Simulation summary

Task: estimate the r²SCAN result for TaNbN2 (tantalum niobium nitride) [P-6] (remark: doubtful: it includes the strain energy of another functional's geometry).
Answer: relative energy E_rel (reference: P-62m ordering) -1.979 meV atom⁻¹